Pd2LaSb2 in P4/nmm, (1 0 0) surface, 4.6 Å film by r2SCAN (remark: doubtful: it includes the strain energy of another functional's geometry) → surface energy σ 0.69 J/m^2
Ni3Si in Pm-3m, (111) surface, 4.0 Å film by PBEsol → WF 5.07 eV
ZnAg3 in C2/m by PBE → calculated band-gap energy 0.00 eV
TaNb2C3 in I4/mmm by MACE-MPA-0 (machine-learned potential) → V/N 11.4 Å^3/atom
L12 Ni3Mn in Pm-3m by PBE → N(E) within ~0.4 eV of EF 1.025 states/eV per atom, spin polarization ratio near the Fermi energy 3.55 %, maximum spin magnetic moment on a single atom 3.256 Bohr magnetons; vs measured: ordered moment 3.18 μB (powder, for Mn, ordered, W = 0.905, neutron diffraction)
wurtzite magnesium telluride, neutral vacancy on the Te sublattice (V_Te), 36-atom cell, Mg-rich by PBE → energy of formation 1.85 eV
Cd2SeTe in P3m1, (11-20) surface, 8.8 Å film by HSE06+D3(BJ) → VBM depth below vacuum 6.05 eV
W3MoS8 in R3m, 2D form, 2 layers by r2SCAN+D3(BJ) → cleavage energy 0.47 J/m^2